Computed values

H/Si(111) (H-capped everywhere but the reacting site), band of the antisymmetric Si-H stretch of SiH2 bonded to Cl and Si (one mode per cell) at the reacting site after the step SiH2Cl2(g) → SiH2Cl* + Cl* (at two neighbouring top atoms (bare Si and bare Si)), supercell cross-section 1.2 nm²
functional: r2SCAN+rVV10
remark: not checked against measurements; the product may have lower forms
integrated IR absorption intensity per cell, polarised along the surface normal: 1.7 km/mol

hydroxylated (0001) surface of hexagonal La₂O₃ with 10.0 OH groups per nm², F atom (bonded to C; one of 6 alike) of intact adsorbed hexafluoroacetylacetone (enol), adsorbate coverage of 0.83 per nm²
functional: r2SCAN ΔSCF on r2SCAN+rVV10 geometries
remark: not checked against measurements; one of several forms of this termination; the surface is metastable, as it has a lower form; a bond of the surface opens; a little less sure, as it converged slowly
ΔEB(F 1s) vs. F bonded to C in gas-phase Hhfac, mean of 6 alike atoms: -2.44 eV
final-state (screening) part of the F 1s shift (relative to F bonded to C in gaseous Hhfac, a mean over 6 such atoms): -0.87 eV

amorphous In-Ga oxide (In:Ga = 2:1), O atom (bonded to 3 In; 3.37 Å from the defect) at interstitial H (charge -1; as a hydroxyl; nearest metals In at 2.8 Å, In at 2.9 Å, Ga at 2.9 Å, In at 3.0 Å and In at 3.1 Å)
functional: r²SCAN
remark: not checked against measurements; a learned potential made the glass; metals trap two of the electrons, and in HSE06 such forms are almost never as stable as charge +1; includes a lasting rearrangement of the glass; without the cell's charged background, about 0.2 eV higher per unit of positive charge; with the core hole its sign may differ
initial-state contribution to the O 1s binding energy shift from the average over O atoms in the defect-free film: 0.28 eV
ΔEB(O 1s, initial state) with respect to the same site in the defect-free cell: 0.10 eV

H_i in amorphous SnO₂, sample #6 (156 atoms), Fermi level at the CBM, relative to ½H₂
functional: HISS
remark: a learned potential made the glass; the activation energy is too high, to judge by measurements on In-Ga-Zn oxides
sum of the lowest formation energy and the long-range migration barrier, charge +1: -0.16 eV

bare anatase TiO2(101), C atom (bonded to 2 O and C) of intact adsorbed EtCOOH, coverage 0.86 per nm²
functional: PBEsol ΔSCF on r2SCAN+rVV10 geometries
remark: not checked against measurements; less sure, as electrons probably drifted into a level that the hole pulls down
core-level C 1s binding-energy shift relative to C bonded to 2 O and C in gaseous EtCOOH: -0.34 eV

cubic scandium oxide in Ia3̄, no. 206, pair made of Zr incorporated on the Sc sublattice and an O vacancy, defect charge +1, Sc site with CN = 6, host d(Sc–O) = 2.08–2.16 Å
functional: r²SCAN
remark: such values missed their lab check
initial-state O 1s ΔBE referenced to the defect-free host (1 atom, distance to defect center 2.2 Å, algebraic minimum over 2 nonequivalent sites at that distance): 0.53 eV
initial-state chemical shift of the oxygen 1s binding energy, referenced to the perfect lattice, for the atom with the higher value of 2 distinct kinds lying 2.2 Å from the centre of the defect: 0.59 eV
initial-state O 1s core-level binding energy shift relative to the pristine crystal for an atom 2.4 Å from the defect center: 0.59 eV
initial-state O 1s core-level binding energy shift relative to the pristine crystal for an atom 2.6 Å from the defect center: 0.56 eV
initial-state O 1s ΔBE referenced to the defect-free host (1 atom, distance to defect center 3.0 Å, algebraic minimum over 2 nonequivalent sites at that distance): 0.29 eV
initial-state chemical shift of the oxygen 1s binding energy, referenced to the perfect lattice, for the atom with the higher value of 2 distinct kinds lying 3.0 Å from the centre of the defect: 0.60 eV

CuCl (110) surface, ligand transfer Cl* + SiI(CH3)3 → I* + SiCl(CH3)3, which hands I to a top Cu atom (originally bonded to 3 Cl), 1.60 nm^2 surface supercell
functional: ωB97M-V//r2SCAN+rVV10
remark: r2SCAN+rVV10 missed its lab check on barriers; the whole slab distorted, so it may not be the real surface
reaction barrier with respect to the adsorbed reactant: 1.19 eV
transition-state energy relative to the separated reactants: 0.44 eV
backward barrier from the adsorbed product state: 0.95 eV
largest cumulative energy rise from any state to a later one on the reaction and desorption pathway: 1.19 eV

NbP in I41md, free-standing 1.09 nm thick (112) film, 10 atomic layers, unlike faces with the top one Nb-terminated, with 3.4 N atoms/nm² adsorbed in an ordered layer on the top face, 300 K, current along [11-1]
functional: PBEsol + non-self-consistent spin-orbit coupling on rescaled r2SCAN geometries
remark: not checked against measurements; functionals differ widely on its moments
width-normalized ballistic conductance: 1.98 G₀/nm
specific ballistic conductance Gb/A: 0.142 ×10¹⁵ S/m²
ballistic conductance per unit area relative to bulk: 4.02
conductivity relative to bulk at the same constant relaxation time: 2.03
fraction of the adsorbate-free film's ballistic conductance along the same lattice direction: 0.851

SF₄ adsorbate on a bare m-ZrO₂(1̄11) slab, molecularly adsorbed at 0.75 per nm²
functional: r2SCAN+rVV10
remark: not checked against measurements; at best metastable, as a reacted form is lower in r2SCAN+rVV10
electronic adsorption energy ΔE_ads, exothermic negative: -0.93 eV

the gas-phase ligand exchange Pt(MeCp)(CH3)3 + TiCl4 → Pt(MeCp)(CH3)2Cl + Ti(CH3)Cl3
functional: ωB97M-V//ωB97X-D3(BJ)
Eckart tunneling correction factor for the highest transition state at 100 °C: 1
Eckart tunneling correction factor for the highest transition state at 200 °C: 1
Eckart tunneling correction factor for the highest transition state at 300 °C: 1
Eckart tunneling correction factor for the highest transition state at 400 °C: 1

N vacancy near the interface of SiO2 on Si3N4 (model 2), at a depth of 4.9 Å in amorphous Si₃N₄ from interface 2, 3-fold coordinated by Si
functional: HSE06
remark: one site in one model; shallow levels aren't counted; its rebonding leaves an atom further out short of a bond
stable charge state at the VBM of amorphous Si₃N₄: 3 e
stable charge q with the Fermi energy at the amorphous Si₃N₄ conduction-band edge: -3 e

Hf₀.₅Zr₀.₅O₂ with the monoclinic P21/c structure and dual cation substitution by Ge (6.25%) and Ce (6.25%), zero external stress, random alloy modelled by one Hf₁₄Zr₁₄Ge₂Ce₂O₆₄ SQS
functional: PBEsol
remark: not checked against measurements
energy difference from the polar Pca2_1 phase, E − E(Pca2_1): -37.3 meV per formula unit

monoclinic HfO2 in P21/c, C on O's site next to Lu on Hf's site, in its lowest form at each charge
functional: HSE06
remark: the supercell may bias an open shell's anisotropy; its two charges lie on unlike sites or axes; not checked against measurements
(+3/+2) charge transition level above the VBM at -1.5% hydrostatic volume change: 2.556 eV
(+3/+2) charge transition level above the VBM at +1.5% hydrostatic volume change: 2.812 eV
defect level E(+3/+2) − Ev, (001) biaxial strain of -2%: 2.645 eV
defect level E(+3/+2) − Ev, (001) biaxial strain of +2%: 2.723 eV
Fermi level above EV at which the stable charge state changes between +3 and +2, at -1% strain under uniaxial stress along [100]: 2.704 eV
Fermi level above EV at which the stable charge state changes between +3 and +2, at +1% strain under uniaxial stress along [100]: 2.658 eV

adlayer of chd on Ir(100), 1.19 nm² cell, chd: 1,3-cyclohexadiene
functional: rev-vdW-DF2
remark: not checked against measurements; at best metastable in rev-vdW-DF2; a forced packing, past saturation
average adsorption energy per adsorbate at a coverage of 4.2 nm⁻² (negative if bound): -1.31 eV
average adsorption energy per adsorbate at a coverage of 5.0 nm⁻² (negative if bound): -0.54 eV

P21/c monoclinic ZrO₂ in which N occupies 1.56% and Cl occupies 1.56% of the anion sites, Zr₃₂O₆₂NCl supercell, zero stress
functional: PBEsol
average clamped static dielectric constant: 21.1
lowest principal static κ at fixed strain: 17.4
intermediate principal static dielectric constant (strain-clamped): 22.2
largest principal static dielectric constant at fixed strain: 23.9

clean RuAl(110) surface, ordered monolayer of the carboxylic acid C7HF5O2 (R-COOH → RCOO* + ½ H2, R = pentafluorophenyl)
functional: optB88-vdW on rev-vdW-DF2 geometries
remark: not checked against measurements; r2SCAN+rVV10's magnetism here may be an artefact; a small difference, which magnifies errors
reaction energy per additional molecule as coverage goes from 2.66 to 3.19 nm⁻² (negative if favourable): -2.9 eV
reaction energy per additional molecule as coverage goes from 3.19 to 3.99 nm⁻² (negative if favourable): -2.5 eV

arsenic triselenide (As₂Se₃) in C2/m, no. 12, Re incorporated on the As sublattice, 4i site, CN = 6 (Se), mean d = 2.68 Å
functional: r2SCAN+rVV10
remark: this charge state isn't settled
nearest-neighbour Re–Se distance, charge state +4: 2.32 Å
Re off-site displacement, q = +4: 0.07 Å
nearest-neighbour Re–As distance, charge state -2: 2.39 Å
Re off-site displacement, q = -2: 0.57 Å

rupture of the Si–O linkage of SiH(CH₃)₂–OSiH₃ by aqueous F⁻, as a cluster model of a silylated oxide or low-k film, associative attack at 1 molar etchant, with 3 more water molecules included explicitly
functional: LC-ωPBE-D3(BJ)/SMD//B3LYP-D4
remark: this method missed its lab check
ΔGRC relative to isolated reactants (T = 25 °C): 42.2 kJ/mol
relative Gibbs energy of TS1 (Si-F formation, 25 °C, separated reactants taken as zero): 63.6 kJ/mol
ΔG of the adduct intermediate with respect to the separate reactants at 25 °C: 64.8 kJ/mol
relative free energy of TS2 at 25 °C (Si-O cleavage, separated reactants taken as zero): 78.6 kJ/mol
ΔGPC relative to isolated reactants (T = 25 °C): 66.0 kJ/mol

amorphous In-Ga-O with In:Ga = 1:5, O atom (bonded to 1 In and 2 Ga; 2.60 Å from the defect) at interstitial H (charge -1; as H on metal; nearest metals Ga at 1.6 Å, Ga at 1.7 Å, Ga at 2.7 Å, Ga at 3.1 Å and Ga at 3.1 Å)
functional: r²SCAN
remark: such values missed their lab check; a learned potential made the glass; usually not the lowest form at this charge
C_Q (e²qQ/h) of ¹⁷O: 5.61 MHz
electric-field-gradient (EFG) asymmetry η: 0.69

amorphous InGaZnO_x (In/Ga/Zn molar ratio 1/2/1), O atom (bonded to 1 In, 2 Ga and 1 Zn; to 1 In and 2 Ga without the defect; 1.97 Å from the defect) at an O vacancy with one H 3.9 Å away (charge -1; as H on metal; the missing O was bonded to 1 In and 2 Ga; the metals nearest to the vacant site are In at 1.4 Å, Ga at 1.7 Å, Zn at 2.2 Å, Ga at 2.8 Å and Zn at 3.6 Å)
functional: HSE06 on r2SCAN geometries
remark: such values missed their lab check; a learned potential made the glass; metals trap two of the electrons, and in HSE06 such forms are almost never as stable as charge +1
C_Q (e²qQ/h) of ¹⁷O: 3.63 MHz

the reaction Ru(C6H6)(tmm)* → Ru(tmm)* + C6H6* on Ru(0001) precovered with 10.1 O per nm², 1.59 nm² cell, tmm: trimethylenemethane
functional: rev-vdW-DF2
remark: this method missed its lab check on clean surfaces' barriers; the path may rise further; only an estimate, as no saddle converged
transition-state energy relative to the adsorbed reactant: 0.71 eV
transition-state energy relative to the gas-phase reactant: -0.35 eV

Mo₃Al in Pm3̄n, no. 223, B interstitial, energetically preferred site, B with 5 Mo and 2 Al neighbors, B₂H₆ as the B source, H₂ released
functional: RPBE on rescaled r2SCAN geometries
remark: not checked against measurements
solution energy without ZPE correction: 2.44 eV
zero-point-corrected dissolution energy (zero-point term from r²SCAN): 2.12 eV

amorphous InGaZnO_x (In/Ga/Zn molar ratio 4/1/1), O atom (bonded to 2 In, 1 Ga and 1 Zn; 3.64 Å from the defect) at an O vacancy holding one H (charge +1; as H on metal; the missing O was bonded to 2 In and 1 Ga; nearest metals Ga at 1.7 Å, In at 2.4 Å, In at 2.6 Å, In at 3.3 Å and In at 3.6 Å)
functional: r²SCAN
remark: such values missed their lab check; a learned potential made the glass
C_Q (e²qQ/h) of ¹⁷O: -1.89 MHz
electric-field-gradient (EFG) asymmetry η: 0.60

Rh in place of one Cu atom 2.5 Å below the Cu(110) surface
functional: rev-vdW-DF2
signed vertical distance of Rh above the clean slab's top atoms: -2.44 Å
Rh displacement from the ideal lattice site: 0.03 Å
r(Rh–nearest Cu): 2.52 Å
Bader effective charge of Rh: -0.36 e
maximum displacement of the host atoms: 0.07 Å